Compound & Space group & System & Method & Remark & Minimum Xe ion energy to give the threshold recoil (for any lasting damage) [eV] & Minimum electron energy to give the threshold recoil (for any lasting damage) [keV] \\
\hline
molybdenum sulfide (MoS$_2$) & - & S knock-on, 2H stacking, CN = 3 (Mo), 150-atom cell, 0 K, cell parameters from r2SCAN+rVV10, launched in the [-1 0.04 0.96 0.42] direction, 4° off the nearest bond, miss distance 0.2 Å from the Mo atom 2.4 Å in front & r2SCAN molecular dynamics & not checked against measurements; from the kinematics of one head-on collision with a free atom & 37.6 & 273 \\
aluminum antimonide (AlSb) & F$\bar{4}$3m & Al knock-on, 4-fold coordinated by Sb, 144 atoms in the cell, 0 K, knock-on direction ≈3° from [100] and 53° from an outward bond vector, Sb atom 4.7 Å ahead and 2.0 Å off that line & r2SCAN molecular dynamics & not checked against measurements; from the kinematics of one head-on collision with a free atom & 24.2 & 147 \\
aluminum arsenide (AlAs) & F$\bar{4}$3m & As knock-on, struck atom coordinated to 4 Al, 144 atoms per cell, 0 K, momentum transfer along [0.75 0.4 1], 54° off the direction to a bonded atom, As lying 3.8 Å downrange at a lateral offset of 1.4 Å & r2SCAN molecular dynamics & not checked against measurements; from the kinematics of one head-on collision with a free atom & 17.7 & 402 \\
WS2 & - & recoiling W atom, 2H polytype, bonded to 6 S, 150-atom cell at 0 K, at r2SCAN+rVV10's lattice, kicked about 3° off [10-10], 65° from pointing at a bonded neighbour, on a line that passes 1.4 Å from the W atom 2.8 Å ahead & r2SCAN molecular dynamics & not checked against measurements; the damage lies in a narrow window, as a stronger kick left none; from the kinematics of one head-on collision with a free atom & 35.2 & 1270 \\